DFT results

| Crystal | Space group | System | Method | Remark | Result |
|---|---|---|---|---|---|
| formation of adsorbed Cp and SiCl from adsorbed cyclo[CH(SiCl)CHCHCHCH] on silicon-terminated C49-TiSi$_2$(021) (axis convention a < c < b) | - | - | harmonic transition-state theory on r²SCAN+rVV10//rev-vdW-DF2 | the same calculation in rev-vdW-DF2 missed its lab check on barriers | 200 °C forward rate constant, log10(k/s⁻¹) 6.0; 300 °C forward rate constant, log10(k/s⁻¹) 7.5; 400 °C forward rate constant, log10(k/s⁻¹) 8.5; lg(k$_{rev}$/s⁻¹) at 300 °C, site-normalised, unit coverages 6.5 |
| coincidence interface of Al(111) with N-terminated TiN(111) | - | lattices matched 13:12 by surface cells, in-plane rotation 16.1°, TiN lattice strained to fit by -1.7% and -1.7% | r²SCAN+rVV10 | not checked against measurements; an idealized interface; the clean interface may be only metastable | work of cleaving inside the Al, leaving its interfacial layer attached 2.47 J/m² |
| HF-adsorbed fluorinated rutile TiO$_2$(110) (rearranged, terminal + bridging F, 7.0 HF/nm²) | - | reaction HF(g) → HF(surface, split or whole), periodic surface cell, 1.15 nm² in area | rev-vdW-DF2//r²SCAN+rVV10 | not checked against measurements; a rebuilt layer, which a real surface needn't reach; sensitive to the slab's thickness | mean energy change of the reaction on going from zero to this coverage -0.82 eV; average reaction energy from 5.2 per nm² to this coverage -0.68 eV |
| the gas-phase reaction BHF2 → BF2 + H | - | - | a collision-limit estimate on r²SCAN-D4//PBE0-D3(BJ) with Lindemann falloff | not checked against measurements | common logarithm of an upper bound to k in s⁻¹ at 300 °C, N$_2$ bath gas at 100 Pa -27.0 |
| AlN in the layered hexagonal phase, with the layers constrained to be flat | - | on a wurtzite-phase (0001) template at -1% epitaxial strain | r²SCAN+rVV10 | the same calculation in HSE06 missed its lab check | calculated VBM–CBM gap 4.38 eV |
| splitting of adsorbed cyclo[CH(SiCl$_2$)CHCHCHCH] into surface-bound Cp and SiCl$_2$ fragments on the PtSi(011) slab terminated by silicon (cell edges b < a < c) | - | - | rev-vdW-DF2 | - | Si-C separation at the saddle point for the dissociating bond 2.55 Å; ν‡ (magnitude of the imaginary frequency, fixed slab) 204 cm^-1; q$_{ads}$(TS), net Bader charge -0.97 e; zero-point energy correction to the forward activation energy -0.07 eV |
| H interstitial in an amorphous Ga-Zn mixed oxide (Ga:Zn = 5:1 by moles of metal) | - | charge state q = -1, hydroxyl with r(O–Ga) = 1.92, 2.17 Å and r(H···O) = 2.15 Å to the next O | DFT-r2SCAN | a learned potential made the glass; this method's wavenumbers just missed their lab check | O-H stretching frequency in the harmonic approximation 3587 cm^-1; d(O–H) 0.974 Å; net Bader charge of H 0.57 e |
| cubic Y2O3 | Ia-3 | F on O's site, charge 0, spin 1/2, about C1 symmetry, nucleus: O with 4 Y at 2.22 to 2.29 Å, 2.22 Å from the atom with the most spin | PBEsol on HSE06 geometries | this charge is never the stable one | Fermi contact hyperfine coupling a$_{iso}$ of ¹⁷O -11.4 MHz; A$_{dip}$(¹⁷O) (A∥ = A$_{iso}$ + 2A_dip) -2.32 MHz; nuclear quadrupole coupling constant of ¹⁷O -0.96 MHz; spin-up minus spin-down electron count in the atom's Voronoi cell 0.051 electrons |
| polar orthorhombic (Pca21) HfO2 with Sn on 6.25% of the cation sites | - | (001) film at +2% biaxial strain, one quasi-random Hf30Sn2O64 cell, single domain, axis 1 the long one and 3 along the polarization as counted from fluorite | DFT (LDA) | not checked against measurements | effective thin-film piezoelectric coefficient d$_{33}$,f (substrate-clamped, along the surface normal) -6.54 pm/V |
| α-Al$_2$O$_3$(0001), hydroxylated, 15.3 bridging OH groups/nm² | - | reaction O-H* + Si2Cl6 → O-Si(SiCl3)Cl2* + HCl (first ligand exchange; SiCl3 = trichlorosilyl), slab model with a 1.37 nm² lateral cell | RPBE//r²SCAN+rVV10 | not checked against measurements; other bonds change too | net reaction energy including product desorption, from separated reactants to separated products 0.84 eV; reaction energy from separated reactants to adsorbed products, before desorption 0.69 eV; energy needed to release the adsorbed product into the gas phase 0.15 eV |
| Ga$_2$O$_3$ in the amorphous phase | - | O atom (neighbours Ga at 1.83 Å (which has 4 O), Ga at 1.92 Å (3 O), Ga at 1.94 Å (4 O); 2.78 Å from the defect) at an O vacancy holding one H (charge 0; as H on metal; the missing O was bonded to 3 Ga; nearest metals Ga at 1.8 Å, Ga at 1.9 Å, Ga at 2.1 Å, Ga at 3.1 Å and Ga at 3.3 Å) | HSE06 on r²SCAN geometries | a learned potential made the glass; this form is never the stable one in HSE06 | site-projected s spin magnetisation (PAW sphere) 0.005 electrons; l = 1 projected spin population in the atom's PAW augmentation sphere 0.033 electrons |
| a-InGaZnO$_4$ (cooling rate 270 K/ps) | - | In atom (bonded to 5 O; 2.68 Å from the defect) at interstitial H (charge +1; as a hydroxyl; nearest metals Ga at 2.6 Å, Zn at 2.7 Å, In at 2.7 Å, In at 3.0 Å and In at 3.0 Å) | LAK on r²SCAN geometries | such values missed their lab check, which had only other elements; a learned potential made the glass; includes a lasting rearrangement of the glass | indium-115 quadrupolar coupling C_Q 153 MHz |